Computed values

## RuSr/a-Al2O3 gate stack
r2SCAN meta-GGA results
remark: a learned potential made the glass; this method failed a lab check: effective work function on HfO₂
EWF: 3.220 eV

## Si/Si0.1875Ge0.8125 on Si(110)
HSE06 with spin–orbit coupling results
CBM of Si0.1875Ge0.8125 relative to Si: 0.135 eV
VBM of Si relative to Si0.1875Ge0.8125: -0.876 eV
calculated band gap of Si: 1.123 eV
calculated band gap of Si0.1875Ge0.8125: 0.381 eV

## interfacial boron impurity on germanium lattice sites, NiGe(010) on Ge(001), 1.55×10¹⁴ per cm²
r2SCAN meta-GGA results
remark: an idealized interface; this method failed its lab check
E_seg (from bulk Ge): -0.76 eV
E(solute at interface) − E(solute in bulk NiGe): -0.74 eV
partition energy ΔE_part (NiGe − Ge): -0.01 eV

## hexagonal tantalum diboride (10-11) on tetragonal copper gallium telluride (110)
r2SCAN+rVV10 results
closest atomic contact across the interface: 2.11 Å
interfacial dipole energy: 0.05 eV

## c-BN(110) on cubic ruthenium aluminide (110)
r2SCAN+rVV10 results
remark: this method missed its lab check
bulk static εr of the film material along the surface normal: 6.94
optical dielectric constant of the film's bulk crystal along the film normal: 4.47

## 4H-SiC–a-LaPO4 interface
dielectric-dependent PBE0 results
remark: a learned potential made the glass
calculated energy gap of the insulator: 7.495 eV

## copper(111) bonded to baddeleyite-type zirconia(111)
r2SCAN+rVV10 with HSE06 band edges results
Schottky barrier Φn: 1.35 eV
expt.: Cu on ZrO2: Schottky barrier for electrons = 3.25 eV (ALD film on (100) Si, internal photoemission)

## orthorhombic disilicon dinitride oxide (110) on rhombohedral gallium oxide (01-12)
r2SCAN+rVV10 results
interface separation energy: 3.00 J m-2
closest atomic contact across the interface: 1.67 Å
interfacial dipole energy: 0.82 eV

## aluminum nitride (000-1)–dicopper antimonide interface
r2SCAN with HSE06 band edges results
remark: this method failed its lab check
Schottky barrier Φn: 3.54 eV
Schottky barrier Φp: 2.07 eV

## monoclinic Gd3BiO3(100)/orthorhombic silicon disulfide (010) interface
r2SCAN+rVV10 with HSE06 band edges results
remark: 4f levels left out
VBM of Gd3BiO3 relative to SiS2: 3.71 eV
CBM of Gd3BiO3 relative to SiS2: 0.46 eV

## cubic lanthanum phosphide (100) on rhombohedral RbSmO2(0001)
r2SCAN+rVV10 results
interface separation energy: 0.24 J m-2
closest atomic contact across the interface: 3.80 Å
interfacial dipole energy: 1.79 eV

## niobium(110) bonded to hafnium disilicide (101)
r2SCAN+rVV10 results
equilibrium interface separation deq: 1.69 Å